zinc blende Si0.5Ge0.5 (F-43m), Se atom occupying a Si lattice site, atomically ordered alloy, net magnetization 0 μB/cell (q = +2), 1 μB/cell (q = +1) by DD-r²SCAN → trap level Et − Ev (2+/+) 0.35 eV, trap depth Ec − Et (2+/+) 0.75 eV
Al-for-Hf substitution in the W(110)/a-HfO2/W(110) stack (excess O: 6.2 nm⁻²), interface 1, a-HfO2 side, 3.1 Å from the electrode's surface plane, site bonded to 7 O, 8.8×10¹³ /cm² by LAK (remark: one site in one model; includes a wider rearrangement of the stack; not checked against measurements) → ΔHf at the electrode Fermi level vs. fcc Al and hcp Hf 1.07 eV
amorphous Si2N2O with 1.7 NH2, 3.4 OH and 3.4 NH per nm², etch step (*NH)2(*O)SiF + H2O(g) → (*NH)(*O)SiF(OH) + *NH2 (H2O breaking the Si-N back bond), at the Si that starts bonded to F at 1.59, O at 1.64, N at 1.69 and N at 1.71 Å, whose 1.71 Å bond breaks, 1.18 nm² cell by transition-state theory on rev-vdW-DF2//r²SCAN+rVV10 (remark: r2SCAN+rVV10 missed its lab check on barriers; its edge-sharing tetrahedra may be unusually reactive; one patch of a glass that a learned potential made; one site of one small amorphous model; the surface is metastable, as it has a lower form) → decadic logarithm of the barrier-crossing frequency per vacant site in s⁻¹ from the gas at 1 Torr and 25 °C -11.3, decadic logarithm of the barrier-crossing frequency per vacant site in s⁻¹ from the gas at 1 Torr and 250 °C -5.7, decadic logarithm of the barrier-crossing frequency per vacant site in s⁻¹ from the gas at 1 Torr and 600 °C -2.6, log10 of the rate constant in s⁻¹ for passage from the adsorbed state through the TS at 25 °C -7.7, log10 of the rate constant in s⁻¹ for passage from the adsorbed state through the TS at 250 °C 0.9, log10 of the rate constant in s⁻¹ for passage from the adsorbed state through the TS at 600 °C 5.5
isolated system of one neutral neon atom and one neutral bismuth atom, different orbitals for different spins, lowest state found by scalar-relativistic r²SCAN → excess of α over β electrons at an interatomic distance of 1.2 Å 1, excess of α over β electrons at an interatomic distance of 1.3 Å 1, excess of α over β electrons at an interatomic distance of 1.4 Å 1, excess of α over β electrons at an interatomic distance of 1.5 Å 1, excess of α over β electrons at an interatomic distance of 1.6 Å 1, excess of α over β electrons at an interatomic distance of 1.8 Å 1